TaW$_3$S$_2$Se$_6$ [Pmm2] / GFN1-xTB (tight binding) / density of electronic states g(E) within roughly 0.4 eV on either side of the Fermi level 0.406 states/eV per atom
BaGaSnSb$_3$ [P2$_1$/m] / DFT (PBEsol) / density of electronic states g(E) within roughly 0.4 eV on either side of the Fermi level 0.255 states/eV per atom
Sc$_2$Zn$_2$Sn [P4/mbm] / HSE12s / density of electronic states g(E) within roughly 0.4 eV on either side of the Fermi level 0.361 states/eV per atom
W5Ta4 [I4/mmm] / WC / density of electronic states g(E) within roughly 0.4 eV on either side of the Fermi level 0.639 states/eV per atom